{"formula": "InAl3AsSb3", "sg": "Cm", "xc": "rSCAN", "remark": "doubtful: it includes the strain energy of another functional's geometry", "energy of mixing from In4AsSb3 and Al4AsSb3 in the I-42m structure [meV/atom]": 3.161}